MACE-MPA-0 (machine-learned potential) gives AlGaPSb (space group R3m) an elastic modulus C44 of 27.21 GPa, a ν (Hill average) of 0.303, a HV (empirical estimate) of 4.470 GPa, a polycrystalline longitudinal sound velocity of 5.011 km s⁻¹, a shear sound speed (polycrystalline) of 2.665 km s⁻¹ and a Debye temperature derived from elastic moduli of 303.8 K.
r2SCAN meta-GGA gives 1T-tin diselenide ((0001) biaxial strain, ε = +2%) a calculated band gap of 0.43 eV. Experimentally, unstrained SnSe2 (P-3m1) has a band gap of 1.02 eV.
GFN1-xTB (tight binding) predicts that AsIn3P2 (space group P3m1) (+1.5% (0001) biaxial strain, out-of-plane dimension fixed) has a lowest optical-branch frequency at the BZ center (negative for an imaginary mode) of 32.88 cm^-1.
DFT (PBE) gives Ni2ReZn (space group Pmmm) a mass density of 12.15 g cm⁻³, an average nearest-neighbour interatomic distance of 2.556 angstrom, a lattice parameter along the a axis of 2.596 angstrom, a b-axis length of 3.700 angstrom, a c lattice constant of 5.251 angstrom and a ⟨d⟩ from the Re site to its 12 NNs of 2.595 angstrom.
DFT-LDA gives AsHTe3 (space group R-3) a near-Fermi-level density of states (DOS, window half-width ≈ 0.2 eV) of 0.492 states/eV per atom.
PET-OMat-S (machine-learned potential) gives a sheet of GeF4 a lowest optical-branch frequency at the BZ center (negative for an imaginary mode) of 125.3 cm^-1.
PBE+D3(BJ) gives WZrS4 (space group P-6m2) (remark: doubtful: the k-mesh, or the interpolation on it, may be too coarse) a near-Fermi-level density of states (DOS, window half-width ≈ 0.2 eV) of 0.179 states/eV per atom.
DFT (PBEsol) predicts that TaVSe5 (space group Pm) (remark: doubtful: it includes the strain energy of another functional's geometry) has a formation energy per atom of -0.33 eV atom⁻¹.
PET-MAD-S 1.6 (machine-learned potential) gives C5Si4Sn (space group I-4m2) ((100) biaxial strain, ε = -1.5%) an atomic volume of 11.1 Å³ per atom.
DFT (PBE) predicts that Co4Ge4Ni5Sm (space group I4/mcm) has a lattice parameter along the a axis of 7.924 angstrom and a c lattice constant of 11.80 angstrom.
LDA+SOC predicts that CGe4HfSi4 (space group R3m) has a near-Fermi-level density of states (DOS, window half-width ≈ 0.2 eV) of 0.438 states/eV per atom.
DFT (PBE) predicts that NiCu4Zn5 (space group P4/mmm) has a calculated band gap of 0.00 eV.
CHGNet 0.3.0 (machine-learned potential) gives NiPdPtRu3 (space group Pmm2) an atomic volume of 14.0 Å³ per atom.
DFT (PBE) gives rock-salt gallium nitride a calculated direct band gap of 2.411 eV. In experiments on GaN (P63mc), the band gap is 3.42 eV (direct).
DFT (PBEsol) predicts that BN2Sc (space group Pmn21) (lattice parameters set to InBN2 values) has an average nearest-neighbour interatomic distance of 1.689 angstrom and a ⟨d⟩ from the Sc site to its 4 NNs of 2.237 angstrom.
PET-OMat-S+D3(BJ) (machine-learned potential) predicts that HfSnS2Se2 (space group P2/m) has a lowest optical-branch frequency at the BZ center (negative for an imaginary mode) of 44.90 cm^-1.